Calculated properties

[LAK ΔSCF on r²SCAN geometries] amorphous Al₂O₃ film with TaN(001) top and bottom electrodes, mean line of the regular O atoms 3 to 5.5 Å from the metal in the amorphous Al2O3 in a stack (remark: one small model of the interface; the stack has a lower, rebuilt form; the oxide's binding energies are probably too high): O 1s CEBE (zero at EF, scale calibrated to one measured line) = 532.81 eV
[HSE] h-BN (P63/mmc), C on B's site next to a vacancy of N, at the measured lattice, charge +1, spin 1/2, about C2v symmetry, nucleus: B with 3 N at 1.44 to 1.45 Å, 5.16 Å from the atom with the most spin, mean of 2 alike (remark: in a test radical the isotropic part was over 25% off the all-electron value): boron-11 hyperfine tensor eigenvalue closest to zero = 6.50 MHz, middle ¹¹B hyperfine tensor eigenvalue (ordered by magnitude) = 6.60 MHz, ¹¹B hyperfine tensor eigenvalue of largest magnitude = 9.51 MHz, part of the ¹¹B hyperfine constant a_iso due to core-electron spin polarization = -0.62 MHz
[HSE06-D3(BJ) on r²SCAN+rVV10 geometries] bilayer of GaSe-type GaInSe2 (Se-In-Ga-Se from the bottom) on SnSe2 midway between AbC AccA and AbC BaaB stacking, sites lettered from the bottom, anions in capitals, strained to a common lattice (remark: not checked against measurements; sensitive to the layer spacing, which this method didn't relax): energy relative to AbC AccA stacking = 29.44 meV per unit cell
[r²SCAN] H interstitial in a stack of amorphous Ta₂O₅ between two TiN(001) electrodes with 5.2 more O per nm², 3.3 Å inside the electrode from interface 1, 8.6×10¹³ per cm² (remark: one site in one model; only its sign was checked against measurements): change in n-type Schottky barrier height, ΔSBH_n (positive with rising EWF) = 0.01 eV
[LAK on r²SCAN geometries] amorphous indium gallium zinc oxide with an atomic ratio of In:Ga:Zn = 1:3:6, Zn atom (bonded to 4 O at 1.92 to 2.08 Å), defect-free, quenched sample 5 (remark: such values missed their lab check; a learned potential made the glass): ⁶⁷Zn C_Q = 22.5 MHz
[r²SCAN] cobalt silicide (CoSi) (#198), substrate-free layer, 0.66 nm thick, parallel to the (100) plane, 12 atomic layers, both faces Co/Si-terminated and cut 0.87 Å above the next Co/Si layer, with 5.2 Cl atoms/nm² adsorbed in an ordered layer on the top face (remark: a lower magnetic state may have been missed; magnetic here, unlike the bulk, perhaps spuriously; functionals differ widely on its moments): Fermi-level DOS normalized per conductor atom = 0.254 states/(eV atom)
[BEEF-vdW on rev-vdW-DF2 geometries] bare Al(111) surface, ordered monolayer of the thiol C6HF5S (R-SH → RS* + ½ H2, R = pentafluorophenyl), 4.15 molecules per nm², 2 per cell (remark: not checked against measurements): WF of the uncoated surface = 4.27 eV
[HSE] zinc blende InP (#216), manganese atom occupying an indium lattice site, charge -1, spin 5/2, about Td symmetry, nucleus: P with 4 In at 2.55 to 2.57 Å, 6.43 Å from the atom with the most spin, mean of 12 alike: local spin population from Voronoi analysis = 0.005 electrons, integrated s spin density inside the atomic PAW sphere = 0.001 electrons, p-projected spin magnetization within the atom's PAW sphere = 0.003 electrons